compound	method	remark	result
cyclo[C(CH2CH3)CH2CH2CH2CH2CH2] surface species on ruthenium (10-11)	r2SCAN+rVV10//rev-vdW-DF2	the same calculation in rev-vdW-DF2 missed its lab check	formation energy ΔEf with respect to gaseous CH4 and H2 5.19 eV
CHCHO adsorbate on Ni(111)	r2SCAN+rVV10//rev-vdW-DF2	the same calculation in rev-vdW-DF2 missed its lab check	formation energy E_f with respect to gaseous CH4, H2O and H2 2.48 eV